First-principles data

r²SCAN+U gives NiTiO3 (P1, triclinic) a mh* along [1−10] of 2.4 mₑ and an effective mass of holes at an angle of 4° to [110] of 48 mₑ.
r²SCAN+rVV10 predicts that CsTlSiS3 (P-1) has a calculated minimum direct band gap of 3.02 eV and a calculated band gap with SOC of 2.76 eV.
r²SCAN+U gives BiMnWO6 (Cc) a conduction-band effective mass along the [10−1] axis of 2.1 mₑ, an electron m* (∥ b) of 2.2 mₑ and a me* (26° from a*) of 3.0 mₑ.
r2SCAN gives Mg7PtGe2 (P3m1, trigonal) an average volume per atom of 20.3 A^3/atom.
r2SCAN predicts that rocksalt HoS has a shear modulus of 49.9 GPa, a Young's modulus (Y) of 130 GPa, a transverse contraction ratio of 0.30, a mass density of 7.99 g/cc, a bulk modulus B of 108 GPa and a universal anisotropy factor AU of 3.4.
r2SCAN predicts that CrCo2Ni (R-3m) has a product of resistivity and electron mean free path along the least favourable axis of 13.1 ×10⁻¹⁶ Ω m² and a charge-current spin polarization Pj of -15 %.
r2SCAN predicts that Mn2Al9 (P21/c, monoclinic) has a Mn 3d partial density of states at the Fermi level per eV per Mn atom of 1.04 and an Al 3p partial density of states at the Fermi level per eV per Al atom of 0.22.
r²SCAN+rVV10 predicts that Ba3GeO (Imma, orthorhombic) has a n(O 2p) per atom summed over filled states of 5.3 and a band center ε_2p − E_VBM of occupied O states of -3.76 eV.